Computed values

When PbPtTi [F-43m, cubic] (on the lattice of HfPtPb) is calculated with DD-RSH-CAM, the calculated Eg is 0.77 eV.
When Cu2CdTiTe4 [I-42m] is calculated with r²SCAN, the electron band mass is 0.77 m₀.
When VAg8 [I4/mmm] (no spin) is calculated with r²SCAN, the near-Fermi-level density of states (DOS, window half-width ≈ 0.4 eV) is 0.888 states/eV per atom.
When Gd2CN2O2 [P-3m1, trigonal] (-0.75% biaxial strain in the (0001) plane) is calculated with HSE, the calculated Eg is 5.03 eV.
We ran r²SCAN on ZrSr2O2Se2 [I4/mmm, tetragonal] and found that its onset energy of strong light absorption (abs. coeff. 10/μm) is 2.938 eV, its reflectivity R(λ = 589 nm) is 20.73 %, its real refractive index (589 nm) is 2.671, its absorption index k at 589 nm is 0.007, its real refractive index (193 nm) is 2.459 and its absorption index k at 193 nm is 1.558.
When CaS2C2O6Cl6 [R-3, rhombohedral] is calculated with HSE06+D3(BJ), the calculated direct gap Eg,dir is 6.400 eV.
We ran LDA on Fe2Mn3Pt [P-3m1] and found that its calculated Eg is 0.00 eV.
We ran LDA on TiGe [P213, cubic] and found that its near-Fermi-level density of states (DOS, window half-width ≈ 0.2 eV) is 0.997 states/eV per atom.
When VCrCa2O6 [C2/m, monoclinic] is calculated with GGA-PBEsol, the magnetization M is 0.28 μB/atom.
We ran r²SCAN on Rh6MnTa [P4/mmm, tetragonal] (remark: doubtful) and found that its volume is 14.2 Å³ per atom.
We ran AM05 on Pt3V2 [Cmcm, orthorhombic] (on the lattice of V2Ni3) and found that its near-Fermi-level density of states (DOS, window half-width ≈ 0.2 eV) is 0.702 states/eV per atom.
When PdSnTe3Se [P3m1, trigonal] is calculated with PET-OMAD-S (machine-learned potential), the bulk modulus K is 62 GPa.